{"compound": "GdCd3", "space_group": "P63/mmc", "system": "(10-10) surface", "method": "r2SCAN", "surface energy [J/m2]": 0.8}
{"compound": "tetragonal thorium silicide (Th3Si2)", "space_group": "P4/mbm, no. 127", "system": "(1 0 0) slab", "method": "r2SCAN", "surface energy [J/m2]": 1.5}
{"compound": "orthorhombic neodymium palladium germanide (NdPd2Ge)", "space_group": "Pnma, no. 62", "system": "(2 1 1) slab", "method": "r2SCAN", "surface energy [J/m2]": 1.2}
{"compound": "hexagonal titanium aluminum carbide (Ti4AlC3)", "space_group": "P63/mmc, no. 194", "system": "(10-12) slab", "method": "LDA", "surface energy [J/m2]": 2.6}
{"compound": "rhombohedral Nb6Zn7 intermetallic", "space_group": "R-3m, no. 166", "system": "(01-18) slab", "method": "r2SCAN", "surface energy [J/m2]": 2.2}
{"compound": "tetragonal molybdenum iron boride (Mo4FeB3)", "space_group": "I4/mcm, no. 140", "system": "(1 0 3) slab", "method": "r2SCAN", "surface energy [J/m2]": 3.4}
{"compound": "half-Heusler MnNiSb", "space_group": "F-43m", "system": "(100) surface", "method": "r2SCAN", "surface energy [J/m2]": 1.5}
{"compound": "hexagonal HfTi3 intermetallic", "space_group": "P6/mmm, no. 191", "system": "(20-21) slab", "method": "r²SCAN+rVV10", "surface energy [J/m2]": 2.2}
{"compound": "monoclinic GaSb15Br48(0 0 1)", "space_group": "Cm, no. 8", "method": "r²SCAN+rVV10", "surface energy [J/m2]": 0.1}
{"compound": "hexagonal Y3Pd2Au3 intermetallic", "space_group": "P-62m, no. 189", "system": "(10-10) slab", "method": "r2SCAN", "surface energy [J/m2]": 1.2}
{"compound": "orthorhombic copper magnesium indium telluride (CuMgInTe3)", "space_group": "C2221, no. 20", "system": "(1 0 1) slab", "method": "r²SCAN+rVV10", "surface energy [J/m2]": 0.5}
{"compound": "tetragonal scandium aluminum silicide (ScAl2Si)", "space_group": "P4/mmm, no. 123", "system": "(1 1 1) slab", "method": "r2SCAN", "surface energy [J/m2]": 0.9}
{"compound": "Sr2ZnMoO6", "space_group": "I4/m", "system": "(101) surface", "method": "r2SCAN", "surface energy [J/m2]": 1.0}
{"compound": "colquiriite-type GaCaLiF6(10-10)", "method": "r2SCAN", "surface energy [J/m2]": 0.6}
{"compound": "tetragonal barium manganese arsenide (BaMn2As2)", "space_group": "I4/mmm, no. 139", "system": "(0 0 1) slab", "method": "r2SCAN", "surface energy [J/m2]": 0.6}
{"compound": "orthorhombic CrVO4", "space_group": "Cmcm", "system": "(011) surface", "method": "r²SCAN+U+rVV10", "surface energy [J/m2]": 1.2}